Formula & Space group & System & Method & Remark & Result \\
\hline
a-InGaZnO (In:Ga:Zn = 4:1:1) & - & In atom (bonded to 5 O at 2.05 to 2.46 Å), quenched sample no. 2, free of defects & r2SCAN with semicore states & such values missed their lab check, which had only other elements; a learned potential made the glass & quadrupole coupling C_Q of ¹¹⁵In 246 MHz \\
Si3Ge (P-4m2) with Sb on 0.694% of the Si sites (2.5×10²⁰ cm⁻³) & - & ordered alloy, periodic array of neutral dopants, site beside 2 Si and 2 Ge, at the undoped r2SCAN lattice, site symmetry mm2, no spin-orbit coupling & LAK on r2SCAN geometries & the same calculation in HSE06 missed its lab check; another form is close in energy, and other methods may prefer it; the sampled k-points may miss some valleys & optical effective mass (undoped host with as many electrons in jellium) 0.450 m_e; unscreened plasma energy (undoped host with as many electrons in jellium) 0.877 eV \\
Ni segregated at the Σ9 (114)[1-10] symmetric tilt grain boundary in bcc W & - & Γ = 1/0.85 atoms/nm² & RPBE & only its sign in r2SCAN was checked against measurements & Rice-Wang change in the work of separation per solute atom (negative if embrittling) (solute at its most stable site on either fracture surface) -0.58 eV \\
substitutional Cl at the O site in low-density amorphous InGaZnO$_4$ (ρ = 5.53 g/cm³) & - & charge -1, as a chloride ion, with two electrons trapped near it, with Cl bonded to Ga at 2.46 Å, In at 2.57 Å, In at 2.67 Å, In at 2.93 Å & DFT-r2SCAN & a learned potential made the glass & highest harmonic wavenumber of the defect's atoms, with the host held 271 cm-1; Bader charge of that Cl -0.68 e \\
tetragonal (P42/nmc) ZrO2 with Si on 6.25% of the cation sites & - & clamped to the polar phase's (111) plane at +2% biaxial strain, in its own lowest orientation, one quasi-random Zr30Si2O64 cell & DFT-r2SCAN & not checked against measurements; the tetragonal cell is distorted, and is tetragonal only on average & shortest edge of the pseudocubic cell 5.086 Å; middle edge of the pseudocubic cell 5.158 Å; longest edge of the pseudocubic cell 5.248 Å \\
zinc-blende aluminum phosphide & #216 & hydrogen dopant on a phosphorus site (H$_{P}$) & DFT-HSE06 & - & distance from the H atom to its nearest neighbour, Al (charge 0) 1.69 Å; displacement of the H atom from the lattice site (charge 0) 1.36 Å; distance from the H atom to its nearest neighbour, Al (charge -1) 1.78 Å; displacement of the H atom from the lattice site (charge -1) 1.27 Å \\
clean GaAs(001)(2×4)-β2 & - & reaction HCl(g) → Cl* + H* (dissociative adsorption) at the two atoms of one dimer (bare As and bare As), outermost-layer dimer, 2.55 nm² slab cell & rev-vdW-DF2//r2SCAN+rVV10 & not checked against measurements & adsorption energy before reaction (negative if bound) -0.26 eV; reaction energy (from the separated reactants to the product) 0.49 eV \\
a-SiO$_2$ (4.1 Si-CH$_3$/nm²) & - & C atom (in C6H10; bonded to 2 C, and to Si of the surface) of reacted 3-hexyne (turned into C7H13 (with CH3 from the slab, on Si)), coverage 0.69 × 10¹⁴ cm⁻² & r2SCAN+rVV10 & one small patch, and a learned potential made the glass; other products may be lower & shortest bond length C-C 1.35 Å; longest bond length C-C 1.53 Å; bond length C-Si (to the surface) 1.84 Å; height above the adsorbate-free surface's top heavy atom -0.4 Å \\
aqueous cleavage of the Ti-N bond of Ti(NH2)3-NHTi(NH2)3 (a cluster model of a nitrogen-rich nitride of Ti) by HO2⁻ (keeping its O-O bond) & - & 3 extra explicit H2O, [etchant] = 1 M, direct route, no adduct & r2SCAN-D4/SMD//B3LYP-D4 & this method missed its lab check; the change with temperature is unreliable; the metal has fewer neighbors than in many solids, so may react far more easily than its film; the metal may hold too few waters; ωB97M-V's barriers on metals are below measured ones; forms with a further bridge, which can be much lower, were left out & log10 of the Eyring rate per bond in s⁻¹ (80 °C, 1 mol/L of etchant) 9.9 \\
a-InZnO (In:Zn = 2:1) & - & O atom (bonded to 3 In and 1 Zn; 3.61 Å from the defect) at interstitial H (charge -1; as a hydroxyl; nearest metals Zn at 2.2 Å, In at 2.6 Å, Zn at 2.9 Å, In at 3.1 Å and In at 3.1 Å) & DFT-r2SCAN & not checked against measurements; a learned potential made the glass; the structure isn't a minimum in HSE06; it may ionize in a larger cell; metals trap two of the electrons, and in HSE06 such forms are almost never as stable as charge +1; includes a lasting rearrangement of the glass; without the cell's charged background, about 0.2 eV higher per unit of positive charge; with the core hole its sign may differ & initial-state O 1s binding-energy shift (relative to its element's mean in the defect-free film) 0.59 eV; initial-state O 1s binding-energy shift (relative to the same atom without the defect) 0.04 eV \\
gaseous GeMeCl3 & - & name: trichloro(methyl)germane & ωB97M-V//ωB97X-D3(BJ) & - & Cl 3p share of the extra electron's orbital in the relaxed anion 42 %; Ge 4s share of the extra electron's orbital in the relaxed anion 26 %; Ge 4p share of the extra electron's orbital in the relaxed anion 22 %; C 2p share of the extra electron's orbital in the relaxed anion 5 %; root-mean-square radius of the extra electron's orbital in the relaxed anion 2.2 Å \\
CH$_3$CHCH$_3$(a) → CH$_3$CHCH$_2$(a) + H(a) on the Si-terminated (111) face of TiSi$_2$, Strukturbericht C54 & - & - & rev-vdW-DF2 & not checked against measurements & reaction energy (each species adsorbed separately) 0.40 eV \\
beta-silicon nitride & #176 & arsenic dopant on a silicon site (As$_{Si}$), net magnetization 1 μB (q = -2), 0 μB (q = -3) & DFT-HSE06 & it has rearranged away from the named sites; one charge is never the lowest (negative U) & mass-weighted displacement ΔQ between the charge states (-2/-3) 2.71 amu^½ Å; largest displacement of an atom between the charge states (-2/-3) 0.26 Å \\
monoclinic ZrO2 & P21/c & vacancy of O next to a vacancy of Zr, charge -1, spin 1/2, on the O site with 3 Zr at a mean 2.09 Å, about C1 symmetry, nucleus: O with 2 Zr at 1.93 to 2.00 Å, 2.82 Å from the atom with the most spin & r2SCAN on HSE06 geometries & this charge is never the stable one; in a test radical the isotropic part was over 25% off the all-electron value & isotropic ¹⁷O hyperfine coupling a -11.7 MHz; axial ¹⁷O hyperfine coupling b (A∥ = a + 2b) -6.65 MHz \\
tetragonal HfCd & #129 & at the r2SCAN equilibrium geometry & DFT-r2SCAN & - & product ρλ of resistivity and mean free path (constant mean free path, along a) 14.2 ×10⁻¹⁶ Ω m²; product ρλ of resistivity and mean free path (constant mean free path, along c) 18.5 ×10⁻¹⁶ Ω m²; product ρλ of resistivity and mean free path (constant mean free path, from the conductivity's mean over directions) 15.4 ×10⁻¹⁶ Ω m² \\
carbon-bridged OSG (SiCOH) with bridging CH$_2$:O = 1:3 (model Si$_{32}$C$_{16}$O$_{48}$H$_{32}$) & - & one He atom, deepest energy well in a single cell, centered 3.18 Å from the closest atom of the undisturbed matrix, with a closest contact of 3.17 Å between He and O & r2SCAN on r2SCAN+rVV10 geometries & not checked against measurements; the glass is a bond-switching model & solution energy (from the free gas, negative if bound) -0.01 eV \\
alpha-germanium selenide & - & gallium dopant on a germanium site (Ga$_{Ge}$) & DFT-HSE06 & - & distance from the Ga atom to its nearest neighbour, Se (charge +1) 2.34 Å; displacement of the Ga atom from the lattice site (charge +1) 0.92 Å; distance from the Ga atom to its nearest neighbour, Se (charge 0) 2.53 Å; displacement of the Ga atom from the lattice site (charge 0) 0.14 Å; distance from the Ga atom to its nearest neighbour, Se (charge -1) 2.69 Å; displacement of the Ga atom from the lattice site (charge -1) 0.33 Å \\
isolated system of one neutral oxygen atom and one neutral chlorine atom & - & b = 0 trajectory on the lowest electronic state found, as a function of relative translational energy & scalar-relativistic ωB97M-V & not checked against measurements & distance of closest approach (at 1000 eV) 0.3365 Å; distance of closest approach (at 3000 eV) 0.2049 Å \\
H_O in a-InGaO (In:Ga = 2:1) & - & average of 8 sites, each surrounded by 2 In + 1 Ga & DFT-HSE06 & a learned potential made the glass; not checked against measurements; leaves out levels buried in the valence band; some of its traps are shallow in r2SCAN, and may ionise in a larger cell & filled Kohn-Sham defect level relative to the conduction band minimum (charge -1) -0.66 eV \\
CHC* → C2* + H* on Si-terminated HfSi(210) (b < c < a) & - & - & r2SCAN+rVV10//rev-vdW-DF2 & not checked against measurements & reaction energy (each species adsorbed separately) 0.22 eV \\
isolated system of one neutral aluminum atom and one neutral thallium atom & - & lowest-energy state found, separate α and β spatial orbitals & scalar-relativistic r2SCAN & - & net number of unpaired spins (0.25 Å apart) 0.00; net number of unpaired spins (0.3 Å apart) 0.00; net number of unpaired spins (0.35 Å apart) 0.00; net number of unpaired spins (0.4 Å apart) 0.00; net number of unpaired spins (0.45 Å apart) 0.00; net number of unpaired spins (0.5 Å apart) 0.00 \\
clean RuAl(110) & - & surface Ru atom (bonded to 6 Al and 4 Ru, and to Cl and Al of the adsorbate; 0.1 Å above the adsorbate-free surface's top heavy atom; one of 2 alike) beside intact adsorbed AlMeCl2, coverage 1.00 × 10¹⁴ cm⁻² & r2SCAN+rVV10 & at best metastable, as a reacted form is lower & shortest bond length Ru-Al 2.56 Å; longest bond length Ru-Al 2.67 Å; shortest bond length Ru-Ru 2.91 Å; longest bond length Ru-Ru 3.10 Å; bond length Ru-Cl (to the adsorbate) 2.55 Å; bond length Ru-Al (to the adsorbate) 2.68 Å \\
wurtzite AlN with a pair of Sc atoms on Al sites at the 180° domain wall on (11-20) & - & armchair wall between inversion domains, defect charge 0, coordinates (0.333, 0.667, 0) and (-0.333, 0.333, -0.5) referred to the nonpolar parent cell, one complex in 107 Å² of wall & r2SCAN+rVV10 & - & shortest bond of Sc (at its best place at the wall) 2.02 Å; Bader charge of Sc (at its best place at the wall) 1.88 e; shortest bond of Sc (in its preferred domain) 2.03 Å; Bader charge of Sc (in its preferred domain) 1.88 e \\
diamond cubic silicon & - & substitutional platinum dopant (Pt$_{Si}$), charge -1, spin 1/2, about C1 symmetry, nucleus: Si with 4 Si at 2.35 to 2.38 Å, 3.76 Å from the atom with the most spin & DFT-HSE06 & not the lowest state that a search found; the ground state is unsure; rough, as it's sensitive to the k-mesh; the isotropic part lacks core polarization & principal ²⁹Si hyperfine value (smallest in size) -25.1 MHz; principal ²⁹Si hyperfine value (middle in size) -25.8 MHz; principal ²⁹Si hyperfine value (largest in size) -35.0 MHz \\